| Crystal | Symmetry | Case | Functional | Remark | Result |
|---|---|---|---|---|---|
| bare (0001)-oriented slab of hexagonal La2O3 | - | C atom (in CHO2; bonded to H and 2 O) of reacted HCOOH (split into CHO2 (on La) and H (on O)), adsorbate coverage of 0.83 per nm² | HSE06 ΔSCF on r2SCAN+rVV10 geometries | its lab check passed, but had no case like this; other products may be lower; a little less sure, as it converged slowly | C 1s binding energy (referenced to the vacuum level of the adsorbate-free surface, calibrated to one measured line) 293.31 eV |
| amorphous phase of In-Ga-Zn-O with 1:2:1 cation stoichiometry | - | O atom (neighbours Ga at 1.81 Å (which has 4 O), Ga at 1.86 Å (4 O)), quenched structure 8, no defects, broadening of 1 eV, energy axis shifted so the ZnO peak matches experiment | r2SCAN with a full core hole | such values missed their lab check; a learned potential made the glass | O K-edge absorption threshold (taken at a cross-section of 0.25 Mb) 531.96 eV; O K-edge XAS centroid (528–548 eV) 538.57 eV; photon energy of the 1st of 4 absorption maxima at the oxygen K edge 535.1 eV; photon energy of O K-edge absorption peak 2 of 4 537.0 eV; O K-edge XANES peak position (peak 3 of 4) 538.6 eV; position of the 4th of 4 absorption peaks at the O K edge 546.2 eV |
| a single Ag adatom on Ir(111) under 1.5% of biaxial tension | - | - | transition-state theory on RPBE with r2SCAN+rVV10's prefactor | not checked against measurements; only a scale, as the barrier is under 3 kT | jump rate per path along the easiest diffusion direction at 100 °C 8e+10 s⁻¹; jump rate per path along the easiest diffusion direction at 250 °C 1.8e+11 s⁻¹; jump rate per path along the easiest diffusion direction at 400 °C 2.8e+11 s⁻¹ |
| HfSiO4 | I41/amd | F on O's site next to N on O's site, charge -1, spin 1/2, about Cs symmetry, nucleus: N with 1 Si at 1.63 Å and 2 Hf at 2.06 to 2.08 Å, part of the defect, 1.63 Å from the atom with the most spin | r2SCAN on HSE06 geometries | this charge is never the stable one | ¹⁴N nuclear quadrupole coupling constant 0.47 MHz; spin density integrated over the atom's Voronoi cell 0.065 electrons |
| ruthenium aluminide | Pm-3m, no. 221 | defect pair of interstitial oxygen and off-center fluorine substituting for ruthenium, CsCl type structure, 108-site supercell, 2.60 Å apart, sharing no host neighbours, F beside 2 Al, O beside 2 Al | PBEsol on rescaled r2SCAN geometries | not checked against measurements; may include binding to the vacancy beside F | binding energy (positive for attraction) 1.172 eV |
| gaseous CrO2(OH)(OtBu) | - | name: (tert-butoxo)(hydroxo)dioxochromium | ωB97M-V without VV10//ωB97X-D3(BJ) | not checked against measurements | α_iso (static, electronic) 14.7 Å3 |
| β-Si3N4 (0001) with 6.0 NH2 and 6.0 NH per square nanometre, in which 4.0 NH2 per square nanometre have been exchanged for F | - | one impact of a neutral 50 eV Ar atom, at normal incidence, lateral offsets 1.43 Å from F (0.2 Å down from the top) and 1.64 Å from H (0.8 Å down from the top), surface at 0 K | r2SCAN | not checked against measurements; a longer run might end differently; one trajectory, not a mean | post-impact energy change, relaxed slab holding the Ar plus departed species at rest, referenced to the pristine slab plus free projectile 10.37 eV |
| amorphous Ga-Zn-O with Ga:Zn = 5:1 | - | O atom (of a hydroxyl; neighbours Ga at 1.95 Å (which has 4 O), Ga at 1.99 Å (5 O); H at 0.977 Å; 0.98 Å from the defect) at interstitial H (charge +1; as a hydroxyl; nearest metals Ga at 2.5 Å, Ga at 2.5 Å, Zn at 2.6 Å, Zn at 2.9 Å and Ga at 3.1 Å) | LAK with a full core hole on r2SCAN geometries | such values missed their lab check; a learned potential made the glass | O K-edge XANES onset shift (same atom, with defect minus without) 1.57 eV; change in oxygen K-edge X-ray absorption centroid energy from that of the same atom without the defect 0.93 eV |
| homogeneous gas reaction in which IrH(PF3)3 oxidatively adds SiH2Cl2 to afford IrH(SiH2Cl)Cl(PF3)3 | - | - | PBE0-D3(BJ)//ωB97X-D3(BJ) | the same calculation in ωB97M-V missed its lab check on activation energies | ΔH‡(298 K) relative to separated reactants on the singlet surface 6.4 kJ mol⁻¹ |
| the reaction Rh(CH2CHCH2)(CO)* → Rh(CH2CHCH2)* + CO* on Si-terminated MnP-type RhSi(011) (axes b < a < c) precovered with 15.2 Si per nm² | - | 1.58 nm² cell | r2SCAN+rVV10//rev-vdW-DF2 | the same calculation in rev-vdW-DF2 missed its lab check on clean surfaces' barriers; the surface itself rearranges | barrier height from the adsorbed reactant to the transition state 0.42 eV; E_a of the reverse step, with the products adsorbed apart as the reference 0.59 eV |
| OH-covered monoclinic HfO2(-111) (2.3 terminal OH nm⁻², 2.3 bridging OH nm⁻²) | - | band of the O-H stretch of hydrogen-bonded OH bonded to two Hf (the lower in wavenumber of 2 such; one mode per cell) at the reacting site after the step O-H* + SiCl4 → O-SiCl3* + HCl, 1.3 nm² supercell | r2SCAN+rVV10 | the product may have lower forms | average length of the bonds undergoing the stretching vibration 0.990 angstrom; k_∥ (Cartesian, interatomic, along the bond) 36.5 eV/Å²; d_HB(H···O) 1.78 angstrom |
| fluorinated anatase TiO2(101) surface bearing 10.3 F per nm² | - | reaction Ti* + 4 F* + 2 HI(g) → Ti vacancy + TiF2I2(g) + 2 HF(g) at a top Ti atom (originally bonded to 4 O and 2 F), surface unit cell of 1.16 nm² | r2SCAN+rVV10 | this method missed its lab check on which materials etch | net reaction energy per atom removed 4.22 eV |